Calculated properties

tetragonal RhSn$_2$ in No. 140
functional: PBEsol
DOS within ~0.4 eV of E$_F$: 0.395 states/eV per atom

famatinite-type AsCu$_3$Se$_4$
functional: HSE06
DOS within ~0.4 eV of E$_F$: 0.045 states/eV per atom

tetragonal Al$_8$Ru in No. 139, (110) facet, 11.9 Å film
functional: HSE06
DOS within ~0.2 eV of E$_F$: 0.388 states/eV per atom

orthorhombic Br$_3$KSr in No. 63
functional: SevenNet-l3i5 (machine-learned potential)
remark: without LO-TO splitting
highest-frequency Γ mode without LO–TO splitting: 140 cm^-1

Yb5Si3 in P63/mcm
functional: PBEsol
bulk elastic modulus: 52 GPa

A15 Mo3Sn in Pm-3n, Na substituting for Sn, 1 in 8
functional: r2SCAN
DOS within ~0.4 eV of E$_F$: 0.538 states/eV per atom

tetragonal Ni$_9$SbTi$_2$ in No. 123, neutral Ni vacancy (site 2 of 4), 48-atom cell, from the pure elements
functional: r2SCAN+rVV10
ΔE$_f$: 2.1 eV

rhombohedral Ge$_4$SeSn$_3$Te$_6$ in No. 160
functional: r2SCAN
a: 4.271 Å
cell parameter along the c axis: 78.55 Å

rhombohedral NiSe in No. 166, Cu replacing Ni, 1 in 14
functional: rVV10
ΔE$_{sub}$: 0.3 eV

orthorhombic MnP$_3$Pt$_7$Sr$_2$ in No. 22, S replacing P (4-fold site), 1 in 6
functional: r2SCAN
ΔE$_{sub}$: -0.1 eV

ScAgZnAl in F-43m
functional: SevenNet-0 (machine-learned potential)
lowest ω$_{opt}$(Γ) (< 0 if imaginary): 100.7 cm^-1

tetragonal In$_3$Mg$_{12}$Pd in No. 123, neutral Mg vacancy (site 2 of 5), 32-atom cell
functional: PBEsol
DOS within ~0.4 eV of E$_F$: 0.426 states/eV per atom

tetragonal Ge$_2$SrZn$_2$ in No. 129
functional: r2SCAN+SOC
formation energy: -0.4 eV atom⁻¹

Ca$_2$MnO$_4$, slab cut parallel to the (010) plane, about 14 Å thick (on the ordered crystal's own axes), with Pb for the outermost Ca
functional: HSE06
maximum local spin moment: 3.080 μ_B

rhombohedral Al$_5$CuNi$_2$ in No. 160, neutral Al on the Ni site (6-fold site), 32-atom cell, from the pure elements
functional: HSE06
remark: doubtful: it includes the strain energy of another functional's geometry
ΔE$_f$: 1.5 eV

tetragonal Co$_6$FeGa$_4$Mn in No. 139
functional: PBEsol
formation energy: -0.2 eV atom⁻¹

Ga3AlN3P in Pm, neutral Ga vacancy (site 3 of 3), 32-atom cell
functional: PBEsol
remark: doubtful: the moment doesn't fit the electron count, so bands are partly filled on this k-mesh
calculated largest E$_g$ near the Fermi energy: 0.930 eV
calculated energy separation between the highest filled and lowest empty states: 0.000 eV

SrRh2O6 in P-31m
functional: PBEsol+DMFT
highest long-lived on-site d-electron moment in the paramagnetic (PM) phase: 0.468 μ_B
largest instantaneous d-electron local moment: 1.542 μ_B

tetragonal CdCu$_2$GeTe$_4$ in No. 121, Ga replacing Cd, 1 in 5
functional: r2SCAN
remark: doubtful
ΔE$_{sub}$: 0.5 eV

ZrRuRhGa in F-43m, Ti substituting for Zr, 1 in 8
functional: r2SCAN+D3(BJ)
remark: doubtful: it includes the strain energy of another functional's geometry
ΔE$_{sub}$: -0.1 eV

trigonal GeTaW in No. 157, Mo replacing Ta, 1 in 9
functional: r2SCAN
DOS within ~0.4 eV of E$_F$: 0.350 states/eV per atom

monoclinic Ag$_7$Cu$_2$Ni$_3$Sn$_4$ in No. 6
functional: WC
DOS within ~0.4 eV of E$_F$: 0.441 states/eV per atom

Mg3Zn4S2Se5 in R3m, neutral Mg vacancy (next to 1 S and 3 Se), 42-atom cell
functional: LDA
net spin magnetisation per cell: 0.000 μ_B
maximum local spin moment: 0.000 μ_B

monoclinic PtSe$_3$TaTe in No. 8, 2D sheet, 2 layers
functional: rev-vdW-DF2
DOS within ~0.2 eV of E$_F$: 0.565 states/eV per atom

monoclinic ordered Sc$_{1.5}$In$_{0.5}$HfN$_3$ in No. 6, neutral B interstitial, 24-atom cell
functional: r2SCAN
maximum displacement of a host atom from its unrelaxed position: 0.757 Å

tetragonal Ca$_5$P$_2$Sb in No. 140, neutral Sb on the Ca site (3-fold site), 32-atom cell
functional: LDA
DOS within ~0.4 eV of E$_F$: 0.268 states/eV per atom

CaLa5Au6 in Immm
functional: PBEsol
formation energy: -0.7 eV atom⁻¹

orthorhombic P$_2$SnSr$_2$ in No. 36
functional: r2SCAN
formation energy: -1.0 eV atom⁻¹

tetragonal Ag$_2$BaSn$_2$ in No. 139, (100) facet, 9.6 Å film
functional: r2SCAN
E$_{vac}$ − E$_F$: 3.7 eV

tetragonal Pd$_2$TiZn$_3$ in No. 99, (110) facet, 6.7 Å film
functional: r2SCAN
E$_{surf}$: 1.3 J/m²

trigonal ordered Mg$_{0.5}$Cd$_{0.25}$Zn$_{0.25}$S in No. 156, neutral S vacancy (site 4 of 8), 48-atom cell, from the pure elements
functional: HSE06
remark: doubtful: it includes the strain energy of another functional's geometry
ΔE$_f$: 3.5 eV

monoclinic ordered Sr$_{1.75}$Ca$_{0.25}$Sb$_{0.5}$As$_{0.5}$ in No. 5, middle pair
functional: rev-vdW-DF2
DOS within ~0.4 eV of E$_F$: 0.503 states/eV per atom